crystal; space group; method; remark; result
AgCuIn2Sn2S8; Imm2; r²SCAN; -; "hole effective mass along [100] 1.2 m_e; effective hole mass parallel to b 1.4 m_e; hole effective mass along [001] 1.7 m_e"
orthorhombic Zr-Au-Al compound Zr2AuAl; Pmmm, orthorhombic; r²SCAN; -; "Zr 4d contribution to N(EF) in states per eV per Zr atom 1.03; Au 5d contribution to N(EF) in states per eV per Au atom 0.14; Al 3p contribution to N(EF) in states per eV per Al atom 0.28"
SrMg2Cd4; I4/mmm; r²SCAN; -; "magnitude of the Mg quadrupole coupling constant 1.59 MHz; max. NQR freq. (Mg) 0.478 MHz; electric field gradient Vzz at Cd -2.64 ×10²¹ V/m²; (Vxx − Vyy)/Vzz at the Cd site 0.75"
orthorhombic CaAg2SiTe4; I222, orthorhombic; r²SCAN+rVV10; -; occupied Te 5p band center relative to the Fermi level -3.54 eV
monoclinic C12H11ClO; Cc, monoclinic; r²SCAN+rVV10; -; "ΔE_hull 169 meV per atom; atomisation energy per atom 5.02 eV/atom; calculated density 1.48 g/cm3"
Rh2S2IBr; Cm; r²SCAN+rVV10; -; cell volume per atom 23 Å3/atom
tetragonal calcium magnesium tin nitride Ca2MgSnN; P4/mmm, tetragonal; r²SCAN; -; "electron occupation of the 5s subshell per tin atom 1.7; occupied Sn 5s band center relative to the Fermi level -6.73 eV; electron occupation of the 5p subshell per tin atom 4.0; occupied Sn 5p band center relative to the Fermi level -1.08 eV; electron occupation of the 2p subshell per nitrogen atom 4.9; occupied N 2p band center relative to the Fermi level -1.91 eV"
monoclinic gold vanadium bromide Au2VBr6; C2/c, monoclinic; r²SCAN+U+rVV10; -; "μ_Au -0.03 Bohr magnetons; μ_V 1.34 Bohr magnetons"
orthorhombic Ti-Mn-Co compound TiMnCo; Imma, orthorhombic; r²SCAN; -; "reflectance at 450 nm 55 %; reflectance at 550 nm 59 %; reflectance at 633 nm 61 %; reflectance at 650 nm 61 %"
orthorhombic ordered CsBr0.75Cl0.25; Cmmm, orthorhombic; r²SCAN+rVV10; -; "ΔE_hull 44 meV per atom; atomisation energy per atom 3.19 eV/atom; calculated density 3.67 g/cm3"
Cr3Al; Pm-3n; r²SCAN; -; "volume-normalized absorption cross section of a small nanosphere in water (400–700 nm) 10 μm²/μm³; volume-normalized absorption cross section of a small nanosphere in water (700–1350 nm) 4.5 μm²/μm³"
orthorhombic zirconium platinum silicide Zr3Pt4Si4; Immm, orthorhombic; r²SCAN; -; "second-order elastic constant C44 93.7 GPa; second-order elastic constant C55 94.3 GPa; second-order elastic constant C66 103 GPa"
orthorhombic Pd-Al compound Pd5Al6; Immm, orthorhombic; r²SCAN; metallic, and in good metals electrons carry most of the heat; "Wiedemann–Franz estimate of κe at T = 300 K 54 W/m-K; bulk/shear modulus ratio 2.46; vl 5.77 km s⁻¹; transverse speed of sound 2.96 km s⁻¹; vm 3.32 km s⁻¹; ΘD 401 K; κph,min 1.1 W/m-K"
hexagonal thulium nickel boride TmNi4B; P6/mmm, hexagonal; r²SCAN; -; "L* value 83; CIELAB a* 0.00; b* 2; CIELAB chroma C* 2"
tetragonal La-Rh-Au-Sn compound La2Rh3AuSn4; P-4m2, tetragonal; r²SCAN; -; "volume-normalized absorption cross section of a small nanosphere in water (400–700 nm) 23 μm²/μm³; volume-normalized absorption cross section of a small nanosphere in water (700–1350 nm) 7.9 μm²/μm³"
orthorhombic Sr-Pd-Au compound Sr3Pd2Au; Cmmm, orthorhombic; r²SCAN; -; "optical dielectric constant (real part, 633 nm) -5.1; Im(ε) at 633 nm 15"
orthorhombic Sr-Pt-Zn compound Sr4Pt3Zn; Pmm2, orthorhombic; r²SCAN; -; "shear modulus G 21.7 GPa; Young's modulus 56.3 GPa; Poisson ratio 0.29; calculated density 7.55 g/cm3; bulk modulus of elasticity 45.5 GPa; universal anisotropy factor AU 0.13"
Ti2Ni2Sn; P42/mnm; r²SCAN; metallic, and in good metals electrons carry most of the heat; "bulk/shear modulus ratio 1.98; vl 5.93 km s⁻¹; transverse speed of sound 3.26 km s⁻¹; vm 3.63 km s⁻¹; ΘD 441 K; κph,min 1.2 W/m-K"
rhombohedral Sr-Ag-In compound SrAgIn2; R-3m, rhombohedral; r²SCAN; -; "Sr 4d contribution to N(EF) in states per eV per Sr atom 0.41; Ag 4d contribution to N(EF) in states per eV per Ag atom 0.051; In 5s contribution to N(EF) in states per eV per In atom 0.041; In 5p contribution to N(EF) in states per eV per In atom 0.47"
hexagonal Mg-Pt-Sn compound Mg2PtSn; P6_3/mmc, hexagonal; r²SCAN; -; "closest Pt–Sn contact distance 2.66 Å; closest Mg–Pt contact distance 2.76 Å"
tetragonal Ca2Pt4Ge3Sb; P-4m2, tetragonal; r²SCAN; -; "L* value 79; CIELAB a* 3; b* 10; CIELAB chroma C* 10"
orthorhombic ZrAtBr2; Ama2, orthorhombic; r²SCAN+rVV10; -; "electric field gradient Vzz at Zr -11.7 ×10²¹ V/m²; (Vxx − Vyy)/Vzz at the Zr site 0.14; magnitude of the Zr quadrupole coupling constant 49.8 MHz; max. NQR freq. (Zr) 14.9 MHz; electric field gradient Vzz at At 41.2 ×10²¹ V/m²; (Vxx − Vyy)/Vzz at the At site 0.84"
tetragonal Ca-Ag-Cd compound Ca5Ag2Cd; I4/mcm, tetragonal; r²SCAN; -; cell volume per atom 30 Å3/atom
tetragonal calcium zirconium oxide CaZrO3; P4mm, tetragonal; r²SCAN; -; "conduction-band density-of-states effective mass 0.98 m_e; effective density of states in the conduction band at 300 K 2.4e+19 per cm³; CB1–CB2 separation 0.23 eV; hole effective mass 1.7 m_e; valence-band density-of-states effective mass 4.9 m_e; effective density of states at the valence band edge at 300 K 2.7e+20 per cm³"